Calculated properties

Within PBEsol, Fe3Pt13 [Amm2] is found to have an average phonon-limited current spin polarization of 63 %, a maximum spin polarization of the phonon-limited current over all directions of 67 %, a magnitude of the average transport spin polarization (electron–phonon scattering only) of 63 % and a phonon-limited electrical resistivity at room temperature in the lowest-resistivity direction of 23.04 micro-ohm cm.

Within PBEsol, L12 PuPt$_{3}$ is found to have an average phonon-limited current spin polarization of -85 %, a maximum spin polarization of the phonon-limited current over all directions of 85 % and a magnitude of the average transport spin polarization (electron–phonon scattering only) of 85 %.

Within PBEsol, monoclinic Co$_{3}$Pd$_{8}$ [C2/m, monoclinic] is found to have an average phonon-limited current spin polarization of 88 %, a maximum spin polarization of the phonon-limited current over all directions of 90 %, a magnitude of the average transport spin polarization (electron–phonon scattering only) of 88 % and a phonon-limited electrical resistivity at room temperature in the lowest-resistivity direction of 4.98 micro-ohm cm.

inverse Heusler Fe$_{2}$CoGe was studied in PBEsol, where its average phonon-limited current spin polarization equals 71 %, its maximum spin polarization of the phonon-limited current over all directions equals 71 %, its magnitude of the average transport spin polarization (electron–phonon scattering only) equals 71 % and its phonon-limited electrical resistivity at room temperature in the lowest-resistivity direction equals 12.67 micro-ohm cm.

Within PBEsol, rhombohedral Fe$_{8}$Al$_{3}$ [R$\bar{3}$m, rhombohedral] is found to have an average phonon-limited current spin polarization of 75 %, a maximum spin polarization of the phonon-limited current over all directions of 78 %, a magnitude of the average transport spin polarization (electron–phonon scattering only) of 75 % and a phonon-limited electrical resistivity at room temperature in the lowest-resistivity direction of 16.21 micro-ohm cm.

D019 Fe$_{3}$Sn [P6$_{3}$/mmc, hexagonal] was studied in PBEsol, where its average phonon-limited current spin polarization equals 55 %, its maximum spin polarization of the phonon-limited current over all directions equals 56 %, its magnitude of the average transport spin polarization (electron–phonon scattering only) equals 55 % and its phonon-limited electrical resistivity at room temperature in the lowest-resistivity direction equals 13.19 micro-ohm cm.

Within PBEsol, orthorhombic Gd$_{2}$Co$_{2}$Zn [Immm, orthorhombic] is found to have an average phonon-limited current spin polarization of -14 %, a maximum spin polarization of the phonon-limited current over all directions of 15 %, a magnitude of the average transport spin polarization (electron–phonon scattering only) of 14 % and a phonon-limited electrical resistivity at room temperature in the lowest-resistivity direction of 49.36 micro-ohm cm.

Within PBEsol, tetragonal TcFe$_{5}$ [P4/mmm, tetragonal] is found to have an average phonon-limited current spin polarization of 3 %, a maximum spin polarization of the phonon-limited current over all directions of 18 %, a magnitude of the average transport spin polarization (electron–phonon scattering only) of 3 % and a phonon-limited electrical resistivity at room temperature in the lowest-resistivity direction of 14.22 micro-ohm cm.